SiO2 (R-3) by DFT-r2SCAN => density 1.94 g/cm³, cohesive energy (E_coh) 6.46 eV/atom [experimental value: SiO2 (amorphous, fused quartz fiber): density = 2.2 g/cm³; SiO2 (phase not stated): cohesive energy = 445.8 kcal/mol (crystalline)]
Ni(NO3)2 (010) surface (P-1) by r²SCAN+U+rVV10 => specific surface energy 0.3 J/m²
LiAcMo6Se6S2 (P1) by DFT-HSE06 => computed bandgap 1.6 eV
Ta3S4 (P-3m1) by r²SCAN+rVV10 => E_exf 24.9 meV/Å^2, non-dispersion part of the exfoliation energy 3 meV/Å^2
Sr2BN2F (Pnma) by DFT-HSE06 => computed bandgap 3.6 eV
Y3O (P6322) by DFT-r2SCAN => density 5.02 g/cm³, energy above the convex hull of competing phases 94 meV atom⁻¹, cohesive energy (E_coh) 5.32 eV/atom, DOS(EF) 0.86 per eV per atom
Cu2O3 (111) surface (Fdd2) by r²SCAN+U+rVV10 => specific surface energy 1.1 J/m²
Sr3Rh2O9 (R-3c) by DFT-r2SCAN => maximum atomic magnetic moment μ_max 1.02 Bohr magnetons, magnetization 0.00 T, FM stabilisation energy against the most favourable competing order -86 meV per magnetic atom